Calculated properties

[DFT-r2SCAN] Li2BeSi (space group R-3m): net magnetic moment = 0.0 μB/atom
[r2SCAN+rVV10] SrCrTe₂ (space group Cmcm, No. 63): net magnetic moment = 0.0 μB/atom
[r2SCAN+rVV10] HgBeCl₃ (space group C2/m, No. 12): net magnetic moment = 0.0 μB/atom
[DFT-r2SCAN] MgNiAs (space group F4̄3m, No. 216): net magnetic moment = 0.0 μB/atom
[r2SCAN+rVV10] BaScSiP3 (space group Cmcm): net magnetic moment = 0.0 μB/atom
[DFT-PBEsol] HfZr₂Zn (space group P4/mmm, No. 123): net magnetic moment = 0.0 μB/atom
[r2SCAN+rVV10] CaZn (space group Cmcm, No. 63): net magnetic moment = 0.0 μB/atom
[DFT-r2SCAN] LaMgAs (space group P4/nmm): net magnetic moment = 0.0 μB/atom
[rev-vdW-DF2] KBiO₂ (space group C2/c, No. 15): net magnetic moment = 0.0 μB/atom
[optB86b-vdW] IrSbTe (space group P2₁3, No. 198): net magnetic moment = 0.0 μB/atom
[r2SCAN+rVV10] Rb₂Ag₃BH₄ (space group P3, No. 143): net magnetic moment = 0.0 μB/atom
[DFT (LDA)] Na₂HgPb (space group F4̄3m, No. 216): net magnetic moment = 0.0 μB/atom
[r2SCAN+rVV10] In₂TeSe₂ (space group R3m, No. 160): net magnetic moment = 0.0 μB/atom
[r2SCAN+rVV10] Y2Ni2I (space group P-6m2) (remark: the magnetic order is undecided): net magnetic moment = 0.0 μB/atom
[DFT-r2SCAN] Fe₂PdCu (space group I4/mmm, No. 139): net magnetic moment = 1.6 μB/atom
[DFT-PBE] Pd₃InBiSe₂ (space group R3̄m, No. 166): net magnetic moment = 0.0 μB/atom